Relaxed structures from a DFT study of hexafluoroacetylacetone (enol) adsorbed on amorphous HfO2 with 6.7 F per nm²

They can include metastable forms and reference structures, such as a clean host or a free molecule. Learned potentials proposed many of the starting structures, and made any amorphous part.

A slab (C5F14H8Hf28O57), relaxed in r2SCAN+rVV10 with the first 49 atoms held:
112
Lattice="11.0452 0 0 -0.3012 10.8186 0 0 0 34" pbc="T T F"
H 3.936 6.808 5
O 4.146 7.473 5.655
H 0.503 1.544 6.021
H 2.618 3.776 6.006
O 1.034 0.885 6.479
O 1.971 3.436 6.627
H 6.892 8.544 6.691
O 1.544 9.102 6.869
O 9.528 8.735 7.066
Hf 3.057 7.979 7.209
H 4.377 10.627 7.22
O 2.018 6.307 7.3
O 4.565 9.685 7.311
O 6.901 8.257 7.61
Hf -0.088 9.996 7.559
O 10.165 4.413 7.75
Hf 2.333 1.742 7.914
O 4.261 1.958 7.916
Hf 1.026 4.792 7.981
H 6.879 6.044 7.958
O 9.872 0.572 8.287
O 6.962 5.309 8.578
O 7.571 2.533 8.751
Hf 8.725 8.243 8.782
O 1.72 0.124 8.932
Hf 5.617 9.168 9.042
O 1.548 3.061 9.13
Hf 8.717 4.309 9.109
O 3.958 7.954 9.117
Hf 5.618 2.347 9.356
O 9.403 6.454 9.389
O 10.53 9.066 9.431
O 5.564 0.263 9.567
Hf 8.797 1.012 9.78
O 7.66 9.826 9.836
O 0.983 5.385 9.872
O 5.046 4.194 9.951
O 6.887 7.56 9.973
O 9.74 2.813 10.215
Hf 6.206 5.764 10.69
O 1.466 8.172 10.661
Hf 0.733 10.249 10.7
Hf -0.152 6.857 10.828
Hf 0.517 3.438 10.92
O 7.726 4.499 10.956
O 4.279 2.079 11.061
O 6.846 1.814 11.203
Hf 3.387 7.977 11.179
O 5.192 9.052 11.168
O 9.867 0.183 11.338
O 0.931 1.477 11.343
O 4.178 6.143 11.354
O 10.291 5.041 11.595
O 2.754 10.186 11.566
Hf 5.142 0.309 11.656
Hf 4.023 3.963 11.804
O 9.427 8.094 11.78
Hf 7.399 8.736 11.775
O 2.031 4.119 12.177
O 6.85 6.874 12.441
Hf 7.374 3.207 12.607
O 5.774 4.405 12.617
O 6.613 10.42 12.631
O 0.377 9.901 12.723
O 0.412 6.853 12.925
Hf 10.717 1.068 13.005
O -0.075 3.125 13.191
O 3.004 8.083 13.223
O 8.756 1.721 13.437
O 4.372 0.183 13.544
O 3.76 2.783 13.537
Hf 10.288 5.104 13.574
O 8.304 4.739 13.736
Hf 10.176 8.515 13.736
Hf 2.205 10.092 13.741
O 8.028 8.687 13.867
O 1.54 1.193 13.968
O 6.315 2.022 14.023
Hf 1.883 3.299 14.101
Hf 7.529 0.425 14.32
Hf 7.517 6.64 14.303
O 3.341 5.192 14.392
Hf 1.951 6.823 14.389
O 9.528 6.758 14.592
O 9.85 10.48 14.62
O 0.85 5.005 14.808
O 1.02 8.588 14.833
F 5.537 7.195 14.915
Hf 4.479 1.63 14.977
F 2.922 10.815 15.629
F 5.95 0.321 15.76
F 6.727 5.366 15.771
Hf 4.645 5.513 15.823
F 10.313 1.984 15.93
F 2.752 2.619 15.87
F 5.069 3.484 15.897
C 9.457 10.478 16.015
F 3.162 7.063 16.061
O 8.112 10.668 16.101
H 7.535 8.966 16.355
O 7.815 8.037 16.555
C 10.49 0.858 16.681
C 9.915 9.203 16.673
F 0.756 0.652 16.782
C 9.126 8.151 16.898
H -0.097 9.138 16.98
F 9.049 5.803 17.179
F -0.082 6.786 17.463
C 9.641 6.923 17.62
F 4.263 5.361 17.668
F 10 1.101 17.89
F 9.388 7.016 18.933

A slab (C5F14H8Hf28O57), relaxed in r2SCAN+rVV10 with the first 49 atoms held:
112
Lattice="11.0452 0 0 -0.3012 10.8186 0 0 0 34" pbc="T T F"
H 3.936 6.808 5
O 4.146 7.473 5.655
H 0.503 1.544 6.021
H 2.618 3.776 6.006
O 1.034 0.885 6.479
O 1.971 3.436 6.627
H 6.892 8.544 6.691
O 1.544 9.102 6.869
O 9.528 8.735 7.066
Hf 3.057 7.979 7.209
H 4.377 10.627 7.22
O 2.018 6.307 7.3
O 4.565 9.685 7.311
O 6.901 8.257 7.61
Hf -0.088 9.996 7.559
O 10.165 4.413 7.75
Hf 2.333 1.742 7.914
O 4.261 1.958 7.916
Hf 1.026 4.792 7.981
H 6.879 6.044 7.958
O 9.872 0.572 8.287
O 6.962 5.309 8.578
O 7.571 2.533 8.751
Hf 8.725 8.243 8.782
O 1.72 0.124 8.932
Hf 5.617 9.168 9.042
O 1.548 3.061 9.13
Hf 8.717 4.309 9.109
O 3.958 7.954 9.117
Hf 5.618 2.347 9.356
O 9.403 6.454 9.389
O 10.53 9.066 9.431
O 5.564 0.263 9.567
Hf 8.797 1.012 9.78
O 7.66 9.826 9.836
O 0.983 5.385 9.872
O 5.046 4.194 9.951
O 6.887 7.56 9.973
O 9.74 2.813 10.215
Hf 6.206 5.764 10.69
O 1.466 8.172 10.661
Hf 0.733 10.249 10.7
Hf -0.152 6.857 10.828
Hf 0.517 3.438 10.92
O 7.726 4.499 10.956
O 4.279 2.079 11.061
O 6.846 1.814 11.203
Hf 3.387 7.977 11.179
O 5.192 9.052 11.168
O 9.963 0.179 11.247
O 0.984 1.502 11.357
O 4.178 6.145 11.359
O 10.302 5.04 11.621
O 2.767 10.184 11.581
Hf 5.178 0.322 11.655
Hf 4.037 3.958 11.815
O 9.401 8.118 11.823
Hf 7.38 8.722 11.764
O 2.048 4.093 12.19
O 6.852 6.846 12.393
Hf 7.388 3.186 12.596
O 6.695 10.462 12.579
O 5.776 4.407 12.65
O 0.413 9.886 12.728
O 0.407 6.847 12.939
Hf 10.729 1.056 12.98
O 2.983 8.085 13.24
O 8.795 1.776 13.284
O -0.049 3.135 13.273
O 4.418 0.144 13.535
O 3.805 2.735 13.545
Hf 10.303 5.124 13.61
O 8.31 4.728 13.741
Hf 2.221 10.104 13.747
Hf 10.12 8.603 13.768
O 7.872 8.645 13.94
O 1.522 1.171 14.037
O 6.423 1.948 14.013
Hf 1.926 3.286 14.119
Hf 7.492 6.598 14.243
Hf 7.792 0.295 14.263
O 9.522 10.515 14.323
O 3.327 5.163 14.384
Hf 1.915 6.852 14.403
O 9.489 6.807 14.624
O 0.868 5.006 14.846
F 5.487 7.118 14.805
Hf 4.635 1.59 14.926
O 0.957 8.601 14.867
F 3.333 0.002 15.639
F 6.237 0.153 15.673
F 5.205 3.5 15.83
Hf 4.64 5.485 15.789
F 2.86 2.62 15.876
F 6.784 5.517 15.903
H 8.841 3.324 15.95
O 8.654 1.593 16.082
F 3.165 7.034 16.071
O 9.395 4.08 16.283
C 9.57 1.324 16.886
F 8.458 9.911 16.853
C 10.289 3.608 17.112
F 10.603 10.185 17.098
C 10.453 2.286 17.426
F 10.867 5.896 17.355
C 9.41 10.692 17.387
F 4.254 5.287 17.639
F 1.373 4.42 17.728
C 0.072 4.681 17.824
H 0.175 1.993 18.128
F 9.254 10.674 18.719
F 10.787 4.661 19.129

A slab (C5F14H8Hf28O57), relaxed in r2SCAN+rVV10 with the first 49 atoms held:
112
Lattice="11.0452 0 0 -0.3012 10.8186 0 0 0 34" pbc="T T F"
H 3.936 6.808 5
O 4.146 7.473 5.655
H 0.503 1.544 6.021
H 2.618 3.776 6.006
O 1.034 0.885 6.479
O 1.971 3.436 6.627
H 6.892 8.544 6.691
O 1.544 9.102 6.869
O 9.528 8.735 7.066
Hf 3.057 7.979 7.209
H 4.377 10.627 7.22
O 2.018 6.307 7.3
O 4.565 9.685 7.311
O 6.901 8.257 7.61
Hf -0.088 9.996 7.559
O 10.165 4.413 7.75
Hf 2.333 1.742 7.914
O 4.261 1.958 7.916
Hf 1.026 4.792 7.981
H 6.879 6.044 7.958
O 9.872 0.572 8.287
O 6.962 5.309 8.578
O 7.571 2.533 8.751
Hf 8.725 8.243 8.782
O 1.72 0.124 8.932
Hf 5.617 9.168 9.042
O 1.548 3.061 9.13
Hf 8.717 4.309 9.109
O 3.958 7.954 9.117
Hf 5.618 2.347 9.356
O 9.403 6.454 9.389
O 10.53 9.066 9.431
O 5.564 0.263 9.567
Hf 8.797 1.012 9.78
O 7.66 9.826 9.836
O 0.983 5.385 9.872
O 5.046 4.194 9.951
O 6.887 7.56 9.973
O 9.74 2.813 10.215
Hf 6.206 5.764 10.69
O 1.466 8.172 10.661
Hf 0.733 10.249 10.7
Hf -0.152 6.857 10.828
Hf 0.517 3.438 10.92
O 7.726 4.499 10.956
O 4.279 2.079 11.061
O 6.846 1.814 11.203
Hf 3.387 7.977 11.179
O 5.192 9.052 11.168
O 9.962 0.179 11.248
O 0.984 1.501 11.356
O 4.178 6.145 11.359
O 10.302 5.04 11.621
O 2.767 10.184 11.581
Hf 5.178 0.322 11.654
Hf 4.037 3.958 11.815
O 9.401 8.118 11.823
Hf 7.38 8.722 11.764
O 2.048 4.093 12.189
O 6.852 6.846 12.393
Hf 7.388 3.186 12.596
O 6.695 10.461 12.577
O 5.776 4.407 12.651
O 0.413 9.886 12.728
O 0.406 6.847 12.939
Hf 10.729 1.056 12.981
O 2.983 8.085 13.24
O 8.795 1.776 13.286
O -0.049 3.135 13.272
O 4.417 0.144 13.535
O 3.805 2.735 13.545
Hf 10.303 5.123 13.61
O 8.31 4.728 13.741
Hf 2.221 10.104 13.747
Hf 10.119 8.603 13.768
O 7.872 8.645 13.94
O 1.522 1.171 14.037
O 6.423 1.947 14.013
Hf 1.926 3.286 14.119
Hf 7.492 6.598 14.242
Hf 7.791 0.293 14.263
O 9.522 10.514 14.323
O 3.328 5.164 14.383
Hf 1.915 6.852 14.403
O 9.489 6.807 14.624
O 0.869 5.006 14.846
F 5.487 7.118 14.805
Hf 4.634 1.589 14.926
O 0.957 8.601 14.867
F 3.332 0.002 15.639
F 6.235 0.15 15.67
F 5.204 3.499 15.83
Hf 4.64 5.485 15.789
F 2.859 2.62 15.875
H 8.844 3.304 15.948
F 6.784 5.516 15.902
O 8.647 1.582 16.085
F 3.165 7.033 16.07
O 9.399 4.06 16.281
F 8.441 9.896 16.85
C 9.556 1.308 16.895
C 10.283 3.589 17.12
F 10.585 10.167 17.108
C 10.438 2.268 17.442
F 10.863 5.877 17.362
C 9.392 10.675 17.393
F 4.253 5.287 17.639
F 1.369 4.4 17.731
C 0.068 4.661 17.831
H 0.153 1.974 18.151
F 9.228 10.651 18.723
F 10.786 4.641 19.136

A slab (C5F14H8Hf28O57), relaxed in r2SCAN+rVV10 with the first 49 atoms held:
112
Lattice="11.0452 0 0 -0.3012 10.8186 0 0 0 34" pbc="T T F"
H 3.936 6.808 5
O 4.146 7.473 5.655
H 0.503 1.544 6.021
H 2.618 3.776 6.006
O 1.034 0.885 6.479
O 1.971 3.436 6.627
H 6.892 8.544 6.691
O 1.544 9.102 6.869
O 9.528 8.735 7.066
Hf 3.057 7.979 7.209
H 4.377 10.627 7.22
O 2.018 6.307 7.3
O 4.565 9.685 7.311
O 6.901 8.257 7.61
Hf -0.088 9.996 7.559
O 10.165 4.413 7.75
Hf 2.333 1.742 7.914
O 4.261 1.958 7.916
Hf 1.026 4.792 7.981
H 6.879 6.044 7.958
O 9.872 0.572 8.287
O 6.962 5.309 8.578
O 7.571 2.533 8.751
Hf 8.725 8.243 8.782
O 1.72 0.124 8.932
Hf 5.617 9.168 9.042
O 1.548 3.061 9.13
Hf 8.717 4.309 9.109
O 3.958 7.954 9.117
Hf 5.618 2.347 9.356
O 9.403 6.454 9.389
O 10.53 9.066 9.431
O 5.564 0.263 9.567
Hf 8.797 1.012 9.78
O 7.66 9.826 9.836
O 0.983 5.385 9.872
O 5.046 4.194 9.951
O 6.887 7.56 9.973
O 9.74 2.813 10.215
Hf 6.206 5.764 10.69
O 1.466 8.172 10.661
Hf 0.733 10.249 10.7
Hf -0.152 6.857 10.828
Hf 0.517 3.438 10.92
O 7.726 4.499 10.956
O 4.279 2.079 11.061
O 6.846 1.814 11.203
Hf 3.387 7.977 11.179
O 5.192 9.052 11.168
O 9.975 0.178 11.245
O 0.991 1.507 11.352
O 4.184 6.145 11.36
O 10.294 5.047 11.614
O 2.787 10.194 11.584
Hf 5.162 0.309 11.658
Hf 7.385 8.718 11.744
Hf 4.022 3.968 11.794
O 9.409 8.118 11.799
O 2.037 4.126 12.184
O 6.852 6.843 12.391
O 6.697 10.455 12.543
Hf 7.371 3.159 12.625
O 5.759 4.372 12.661
O 0.434 9.896 12.72
O 0.397 6.866 12.931
Hf 10.747 1.07 12.981
O 2.976 8.099 13.233
O 8.803 1.772 13.259
O -0.051 3.153 13.25
O 3.768 2.785 13.534
O 4.43 0.166 13.567
Hf 10.284 5.129 13.597
O 8.293 4.735 13.746
Hf 10.141 8.6 13.744
Hf 2.226 10.122 13.756
O 7.91 8.665 13.896
O 1.545 1.197 14.021
O 6.423 1.84 14.149
Hf 1.887 3.336 14.123
Hf 7.875 0.205 14.221
Hf 7.502 6.614 14.238
O 9.573 10.505 14.315
O 3.303 5.224 14.387
Hf 1.898 6.872 14.397
O 9.49 6.815 14.623
O 0.843 5.047 14.836
F 5.497 7.184 14.757
Hf 4.55 1.674 14.919
O 0.955 8.626 14.864
F 3.328 0.043 15.648
F 5.171 3.624 15.748
Hf 4.631 5.595 15.77
F 6.399 10.31 15.766
F 2.82 2.699 15.871
F 6.782 5.605 15.922
O 8.447 1.413 16.094
F 3.163 7.116 16.058
F 10.767 2.538 16.403
F 9.527 4.318 16.513
H 6.299 0.45 16.57
O 5.671 1.199 17.01
C 8.479 2.258 16.98
C 9.767 3.114 17.07
F 4.317 5.396 17.636
C 6.183 2.072 17.858
C 7.445 2.569 17.911
F 10.148 3.311 18.332
F 3.96 2.657 18.382
H 7.657 3.295 18.683
C 5.158 2.471 18.918
F 5.524 3.565 19.583
F 5.069 1.457 19.802

A slab (C5F14H8Hf28O57), relaxed in r2SCAN+rVV10 with the first 49 atoms held:
112
Lattice="11.0452 0 0 -0.3012 10.8186 0 0 0 34" pbc="T T F"
H 3.936 6.808 5
O 4.146 7.473 5.655
H 0.503 1.544 6.021
H 2.618 3.776 6.006
O 1.034 0.885 6.479
O 1.971 3.436 6.627
H 6.892 8.544 6.691
O 1.544 9.102 6.869
O 9.528 8.735 7.066
Hf 3.057 7.979 7.209
H 4.377 10.627 7.22
O 2.018 6.307 7.3
O 4.565 9.685 7.311
O 6.901 8.257 7.61
Hf -0.088 9.996 7.559
O 10.165 4.413 7.75
Hf 2.333 1.742 7.914
O 4.261 1.958 7.916
Hf 1.026 4.792 7.981
H 6.879 6.044 7.958
O 9.872 0.572 8.287
O 6.962 5.309 8.578
O 7.571 2.533 8.751
Hf 8.725 8.243 8.782
O 1.72 0.124 8.932
Hf 5.617 9.168 9.042
O 1.548 3.061 9.13
Hf 8.717 4.309 9.109
O 3.958 7.954 9.117
Hf 5.618 2.347 9.356
O 9.403 6.454 9.389
O 10.53 9.066 9.431
O 5.564 0.263 9.567
Hf 8.797 1.012 9.78
O 7.66 9.826 9.836
O 0.983 5.385 9.872
O 5.046 4.194 9.951
O 6.887 7.56 9.973
O 9.74 2.813 10.215
Hf 6.206 5.764 10.69
O 1.466 8.172 10.661
Hf 0.733 10.249 10.7
Hf -0.152 6.857 10.828
Hf 0.517 3.438 10.92
O 7.726 4.499 10.956
O 4.279 2.079 11.061
O 6.846 1.814 11.203
Hf 3.387 7.977 11.179
O 5.192 9.052 11.168
O 10.003 0.189 11.232
O 1.039 1.514 11.408
O 4.185 6.159 11.357
O 10.272 5.032 11.596
O 2.825 10.178 11.595
Hf 5.122 0.311 11.692
Hf 7.363 8.716 11.74
Hf 4.007 3.971 11.783
O 9.403 8.139 11.777
O 2.021 4.209 12.167
O 6.861 6.843 12.388
Hf 7.372 3.179 12.605
O 5.756 4.387 12.618
O 6.638 10.44 12.551
O 0.465 9.915 12.728
O 0.369 6.85 12.903
Hf 10.724 1.089 12.963
O 2.943 8.074 13.24
O 8.836 1.805 13.252
O -0.009 3.162 13.256
O 3.724 2.832 13.499
Hf 10.239 5.122 13.577
O 4.375 0.207 13.685
Hf 10.118 8.607 13.726
O 8.261 4.749 13.773
Hf 2.271 9.984 13.754
O 7.897 8.688 13.883
O 6.492 1.893 14.092
Hf 1.929 3.457 14.134
Hf 7.884 0.201 14.192
O 1.51 1.179 14.174
Hf 7.479 6.644 14.258
O 9.585 10.527 14.284
O 3.242 5.245 14.436
Hf 1.819 6.84 14.416
O 9.47 6.827 14.59
F 5.431 7.207 14.658
O 0.77 5.078 14.86
O 0.868 8.571 14.853
Hf 4.707 1.803 14.956
H 1.226 1.037 15.16
F 5.246 3.795 15.582
F 2.826 2.745 15.843
Hf 4.601 5.689 15.807
O 2.71 10.327 15.797
F 6.881 10.706 15.937
F 6.749 5.801 16
F 3.084 7.173 16.029
O 0.482 1.025 16.415
F 4.917 1.278 16.784
F 4.74 9.1 16.913
C 2.624 10.202 17.065
C 0.78 0.55 17.523
F 4.222 5.426 17.631
C 3.786 9.467 17.776
C 1.622 10.637 17.902
F 9.631 0.149 18.26
F 3.326 8.36 18.387
C 10.749 0.81 18.599
F 10.458 2.114 18.654
F 4.336 10.231 18.719
H 1.728 10.395 18.949
F 0.066 0.412 19.823
